Calculated properties

CaHfSi2 [Amm2] was studied in PBEsol, where its density of states at the Fermi energy equals 0.419 states/eV per atom and its mean Fermi velocity ⟨vF⟩ equals 4.707 10⁵ m/s. a (112̄0)-oriented Si₂CGe surface [R3m] (5.0 Å film) was studied in r2SCAN (remark: doubtful: the cells may differ in a second way, such as a distortion that only some of them made, so their differences needn't come from the stated change), where its density of states at the Fermi energy equals 0.313 states/eV per atom. A slab cut parallel to the (001) plane of PdAg₂ (about 9 Å thick ({110} on the underlying cubic axes), with Au for the outermost Ag) was studied in PBE, where its density of states at the Fermi energy equals 0.310 states/eV per atom. a (111)-oriented Ti₃Ag surface [Pm3̄m] (7.0 Å film) was studied in LDA (remark: doubtful), where its density of states at the Fermi energy equals 1.556 states/eV per atom.